First-principles data

N_O in hafnium zirconate (Pc, #7) (on the O sublattice with 2 Hf and 2 Zr neighbours, average bond length 2.19 Å, total magnetization 1 μB for q = 0 and 0 μB for q = -1, in a metastable structure at q = 0) was studied in DD-r2SCAN (remark: one charge is never the lowest (negative U); such values missed their lab check), where its luminescence band width at 0 K for capture of an electron by the defect with charge 0 equals 0.55 eV.